First-principles data

Formula & Symmetry & Method & Result \\
\hline
ZnHfMg14 & Amm2, no. 38 & DFT-r2SCAN & 5d-projected local density of states at the Fermi level per eV per hafnium atom 1.68; 3d-projected local density of states at the Fermi level per eV per zinc atom 0.008 \\
In3Y2Ba & P4/mmm, no. 123 & DFT-r2SCAN & 5d-projected local density of states at the Fermi level per eV per barium atom 0.66; 4d-projected local density of states at the Fermi level per eV per yttrium atom 0.83; 5s-projected local density of states at the Fermi level per eV per indium atom 0.056; 5p-projected local density of states at the Fermi level per eV per indium atom 0.35 \\
Sc2RuAg3 & P4/mmm & DFT-r2SCAN & 3d-projected local density of states at the Fermi level per eV per scandium atom 0.36; 4d-projected local density of states at the Fermi level per eV per ruthenium atom 0.23; 4d-projected local density of states at the Fermi level per eV per silver atom 0.034 \\
C15 Ir2Ho & - & DFT-r2SCAN & 5d-projected local density of states at the Fermi level per eV per holmium atom 0.41; 5d-projected local density of states at the Fermi level per eV per iridium atom 0.50 \\